Computed values

Within r2SCAN, substitutional Cu on the Mo site at the (112)[1-10] symmetric tilt grain boundary of C11b MoSi2 (1.22 solute atoms per nm²) is found to have a shortest Cu-Si distance of 2.45 Å, a shortest Cu-Mo distance of 2.98 Å, a Bader charge of the Cu solute of -0.09 e and an expansion normal to the boundary, relative to the clean one of 0.00 Å.
Cu substituting for Si at the Σ11 (113)[1-10] symmetric tilt grain boundary in fluorite CoSi2 (2.13 solute atoms per nm²) was studied in r2SCAN, where its shortest Cu-Si distance equals 2.24 Å, its shortest Cu-Co distance equals 2.33 Å and its expansion normal to the boundary, relative to the clean one equals -0.03 Å.